Computed values

| crystal | space group | case | method | remark | result | measured |
|---|---|---|---|---|---|---|
| CaPtBi2 | P-6m2 | - | BEEF-vdW | - | density of states N(E) averaged over approximately E_F ± 0.4 eV 0.605 states/eV per atom | - |
| PbHgSSe | P63mc | at 1 GPa | HSE06 | - | theoretical E_gap 1.1 eV | - |
| BeZn5Se6 | P3m1 | - | GGA-PBEsol | - | V/N 21 Å³ per atom | - |
| Ru2CuNi | P4mm | - | GGA-PBEsol | without LO-TO splitting | highest phonon wavenumber at q = 0 (without LO–TO splitting) 260 cm⁻¹ | - |
| ordered Ga0.5Al0.5Sb | Pmm2 | - | r²SCAN | - | V/N 29 Å³ per atom | - |
| Mo2SiGe3 | C2 | - | r²SCAN | - | average nearest-neighbor distance at the 10-coordinate Mo site 2.715 Å | - |
| Hf3RuZn2 | P4/mmm | - | r²SCAN | - | V/N 17 Å³ per atom | - |
| GaAl3P3Sb | Amm2 | - | HISS | - | theoretical E_gap 1.3 eV | - |
| Hf2ZrIn3 | Cmmm | - | r²SCAN | without LO-TO splitting | highest phonon wavenumber at q = 0 (without LO–TO splitting) 196 cm⁻¹ | - |
| ordered ZnSnAs1.5Sb0.5 | C2 | (001) in-plane biaxial strain of -2.4%, no out-of-plane cell relaxation | r²SCAN | - | mean NN distance 2.485 Å; shortest Zn–X distance (X in the first shell) 2.426 Å; distance from zinc to the furthest atom in its first coordination sphere 2.576 Å | - |
| rock salt cadmium(II) oxide | - | uniaxially strained by -1.6% along [001] | LDA | - | density of states N(E) averaged over approximately E_F ± 0.2 eV 0.173 states/eV per atom; mean Fermi speed 2.309 10⁵ m/s; elastic strain energy 1.976 meV/atom; uniaxial stress σ (positive in tension) -3.289 GPa | - |
| BaLa | P-3m1 | - | WC | - | density of states N(E) averaged over approximately E_F ± 0.2 eV 1.726 states/eV per atom | - |
| ordered SnPbSTe0.5Se0.5 | Pm | uniaxially strained by +2.4% along [100] | r2SCAN+rVV10 | - | frequency of the lowest Γ-point optical mode (negative values denote imaginary frequencies) 26.59 cm⁻¹ | - |
| BaYSe2F | P4/mmm | -2% isotropic strain within the (001) plane | r²SCAN | - | V/N 26 Å³ per atom | - |
| Ag | Fm-3m | +0.8% uniaxial strain along [111] | WC | - | density of states N(E) averaged over approximately E_F ± 0.2 eV 0.270 states/eV per atom; mean Fermi speed 14.01 10⁵ m/s; polarization-averaged intraband plasma energy 9.039 eV; bare in-plane plasma frequency ω_p,ab 9.049 eV; intraband plasma energy for polarisation parallel to the c axis 9.020 eV; ρ × λ (directional average) 8.575 10⁻¹⁶ Ω m² | unstrained Ag (Fm-3m): plasma energy = 9.2 eV (Drude fit with constant interband permittivity), plasma energy = 9.1 eV (Drude model parameter), plasma energy = 9.1 eV (300 K, infrared Drude fit) |
| YAgO | P4/nmm | - | BLYP | - | density of states N(E) averaged over approximately E_F ± 0.2 eV 0.141 states/eV per atom | - |
| HfPtCu4 | F-43m | - | GGA-PBEsol | - | frequency of the lowest Γ-point optical mode (negative values denote imaginary frequencies) 102.7 cm⁻¹; e-ph coupling constant 0.138; mean free path of electrons at 300 K 15.15 nm | - |
| IrPd5As | P4/mmm | - | SevenNet-0 (machine-learned potential) | - | E_form -0.1 eV per atom | - |
| Zn2ScPd2 | C2/m | - | r²SCAN | without LO-TO splitting | highest phonon wavenumber at q = 0 (without LO–TO splitting) 227 cm⁻¹ | - |
| GaAl2As2Sb | Imm2 | +1.2% isotropic strain within the (010) plane | r²SCAN | - | elastic strain energy 3.197 meV/atom; average in-plane stress (σ_xx + σ_yy)/2 (tensile > 0) 1.713 GPa | - |
| SrPdSi | P63/mmc | - | GGA-PBEsol | - | V/N 23 Å³ per atom | - |
| ordered Mg0.25Cd0.75S0.25Te0.75 | Pm | - | HSE06 | - | E_form -0.7 eV per atom | - |
| NbAgNi4 | F-43m | - | LDA | - | density of states N(E) averaged over approximately E_F ± 0.2 eV 0.643 states/eV per atom | - |
| PNO | P-4 | - | GGA-PBEsol | - | theoretical direct gap E_g,dir 4.247 eV | - |